Cs2TlCl5 [No. 107], -1.5% uniaxial strain along [110]; r²SCAN0; theoretical smallest direct gap 4.609 eV; energy relative to the unstrained cell 0.346 meV/atom; uniaxial stress, positive in tension -0.157 GPa
Sr3NbFe2S9 [No. 164]; r2SCAN; magnetic moment 0.56 μB per atom